Calculated properties

InTlNSb (P3m1, no. 156)
functional: PET-OMat-S (machine-learned potential)
Hill shear modulus: 5.65 GPa
modulus of elasticity (Hill average): 16.20 GPa
elastic stiffness constant C11: 77.70 GPa
elastic stiffness constant C12: 50.26 GPa
elastic stiffness constant C13: 21.24 GPa
elastic stiffness constant C33: 47.02 GPa

Hf3TiS8 (P2/m), -0.75% biaxial strain in the (001) plane
functional: optB88-vdW
theoretical energy band gap: 0.38 eV

Fe5Co3Pt2 (P4/mmm, no. 123), in the Fe5Co3Ni2 lattice
functional: r2SCAN
total magnetic moment per atom: 2.02 μ_B/atom

ZrSi4GeN8 (I-4, no. 82), (001)-plane biaxial strain: +1.6%
functional: HSE06@PBE
theoretical direct band gap: 3.563 eV

AuCu3Sn4 (P-3m1, no. 164), under +3.6% shear between [11-20] and [1-100]
functional: LDA
mean density of states in a window of roughly ±0.2 eV centred on EF: 0.355 states/eV per atom

V3S4Se2 (P-3m1, no. 164), uniaxially strained by +1.5% along [11-20], zero transverse strain
functional: PBE+D2
remark: doubtful
total magnetic moment per atom: 0.08 μ_B/atom

InAlO3 (R3, no. 146), (0001)-plane biaxial strain: +2.25%, cell clamped out of plane
functional: GLLB-SC
me*: 0.34 m0

Ga3AlO6 (Cm)
functional: WC
directional harmonic mean hole mass ⟨1/mh*⟩⁻¹: 3.355 m0

In4P3As (Pm, no. 6)
functional: r2SCAN
formation energy: -0.37 eV/atom

YScAlN3 (P3m1)
functional: AM05
theoretical direct band gap: 1.445 eV

Sn2Ge2SSe3 (Pm, no. 6), under +1.5% shear between [001] and [100]
functional: r²SCAN+rVV10
me*: 0.32 m0

Pb2SnS2Se (Imm2, no. 44), uniaxial strain ∥ [100]: -2%
functional: PBEsol
atomic volume: 25.6 Å^3/atom